DFT (PBE) predicts that ordered Hf0.25Zr0.75O2 in Amm2 has a ΔHf of -3.42 eV per atom.
PW91 predicts that ordered Ga1.5Al0.5O3 in Cm (remark: doubtful: it includes the strain energy of another functional's geometry) has a ΔHf of -2.10 eV per atom.
DFT (PBE) predicts that HfVTiN3 in P3m1 (remark: doubtful: it includes the strain energy of another functional's geometry) has a ΔHf of -1.64 eV per atom.
MACE-MPA-0 (machine-learned potential) predicts that Ba2ZrNbO6 in Fm-3m has a ΔHf of -3.13 eV per atom.
DFT (PBEsol) gives Zr2NbCN2 in I4mm (remark: doubtful) a ΔHf of -1.41 eV per atom.
SevenNet-l3i5 (machine-learned potential) gives W3FeB8 in P3m1 a ΔHf of -0.31 eV per atom.
DFT (PBE) predicts that LaCrGe3 in P6_3/mmc (spins ferromagnetic) has a ΔHf of -0.45 eV per atom.
SCAN gives ZrHfCN in Cm (remark: doubtful: it includes the strain energy of another functional's geometry) a ΔHf of -1.59 eV per atom.
DFT (PBE) gives A15 Ti3Sb a ΔHf of -0.38 eV per atom.
DFT (r2SCAN) predicts that InGaAl2Sb4 in Cm has a ΔHf of -0.24 eV per atom.
revPBE predicts that Pb2CGe in P3m1 has a ΔHf of 1.02 eV per atom.
PBE+U gives NaAlCrO4 in P2_13 a ΔHf of -2.47 eV per atom.
PET-MAD-S 1.6 (machine-learned potential) predicts that GeGa4Te7 in P-3m1 (remark: doubtful: it includes the strain energy of another functional's geometry) has a ΔHf of -0.20 eV per atom.
SevenNet-l3i5 (machine-learned potential) predicts that Co4NiSi10 in I4/mmm has a ΔHf of -0.48 eV per atom.
r2SCAN+D3(BJ)-ATM predicts that copper(I) aluminate in P3m1 has a ΔHf of -1.81 eV per atom.
MACE-MPA-0 (machine-learned potential) predicts that Cs5Sr2As3 in I4/mmm has a ΔHf of -0.53 eV per atom.